First-principles data

DFT-r2SCAN run on Ru3IrNi2 [P3m1] finished: formation energy = 0.08 eV per atom
DFT-r2SCAN run on Ga3Al2Bi5 [I-4m2] finished: computed band gap = 0.00 eV
DFT-PBEsol run on CaY4Se7 [Cm] (remark: doubtful) finished: static dielectric constant = 19.2
PET-OMat-S (machine-learned potential) run on Ga3BN2P2 [Pm] finished: formation energy = -0.29 eV per atom
DFT-HSE06 run on TaW2N3 [P31m] finished: formation energy = -0.20 eV per atom
DFT-HSE06 run on AlGaN2 [P-4m2] finished: computed band gap = 4.08 eV
DFT-PBEsol run on AgAuAl2O4 [P-6m2], (1+1) SL finished: mean electron effective mass = 0.54 electron masses
HSE06+D3(BJ) run on VTi2Se6 [R-3] finished: net magnetic moment = 0.15 μB per atom
DFT-PBEsol run on Pd7In [I4/mmm], uniaxial [100] strain of +2% finished: lowest optical phonon at the zone centre (negative if imaginary) = 95.84 cm⁻¹
r²SCAN+rVV10+SOC run on BaAu2Ni [R-3m] finished: volume = 23.5 Å³ per atom
mBEEF run on ScPt2Ga [P63/mmc] finished: volume = 16.7 Å³ per atom
rVV10 run on TiMnTe4 [P-3m1], at 0.5 GPa finished: lowest optical phonon at the zone centre (negative if imaginary) = 26.70 cm⁻¹
DD-PBE0 run on SnGeO4 [Cmmm] finished: computed band gap = 3.30 eV
DFT-PBEsol run on MoPtNi2 [Pmm2] finished: resistivity at 300 K = 13.1 μΩ cm
r²SCAN+D3(BJ) run on Ba2Se5S [C2] finished: mean electron effective mass = 0.69 electron masses
MS0 run on Ir2AuZn3 [P4/mmm] finished: density of states within about 0.2 eV of the Fermi level = 0.291 states/eV per atom